Calculated properties

## SrMg<sub>2</sub>SnSi (I4mm), (100) slab, 4.6 Å film
DFT-LDA results
N(E) within ~0.2 eV of E<sub>F</sub>: 0.317 states/eV per atom

## Fe<sub>7</sub>Si (I4/mmm), (100) slab, 3.9 Å film
PBEsol+SOC results
N(E) within ~0.2 eV of E<sub>F</sub>: 1.097 states/eV per atom
max. atomic spin moment m<sub>s</sub>: 2.526 μ_B
magnitude of the largest atomic orbital magnetic moment: 0.060 μ_B

## Ta2NbMo5 (I4/mmm), (100) surface, 6.7 Å film
r²SCAN results
N(E) within ~0.2 eV of E<sub>F</sub>: 1.053 states/eV per atom

## Ti<sub>4</sub>Nb<sub>2</sub>CN<sub>5</sub> (C2/m), (100) slab, 13.6 Å film
HSEsol results
N(E) within ~0.2 eV of E<sub>F</sub>: 0.326 states/eV per atom

## FePd<sub>5</sub>, (010) slab, about 11 Å thick
GGA-PBEsol results
N(E) within ~0.2 eV of E<sub>F</sub>: 0.978 states/eV per atom
spin polarization ratio near the Fermi energy: -26.11 %
max. atomic spin moment m<sub>s</sub>: 3.359 μ_B

## Co<sub>3</sub>NiCu<sub>2</sub> (P-6m2), (11-20) slab, 3.7 Å film
HSE results
remark: doubtful: the cells may be in different spin or electronic states, so their differences needn't come from the stated change
N(E) within ~0.2 eV of E<sub>F</sub>: 0.192 states/eV per atom
spin polarization ratio near the Fermi energy: 14.79 %

## GeSiCSn (Pmm2)
DFT-LDA results
N(E) within ~0.2 eV of E<sub>F</sub>: 0.162 states/eV per atom

## Nb<sub>2</sub>MoSe<sub>6</sub> (C2/m), two-dimensional (2D) nanosheet, 2 layers
HISS results
N(E) within ~0.2 eV of E<sub>F</sub>: 0.165 states/eV per atom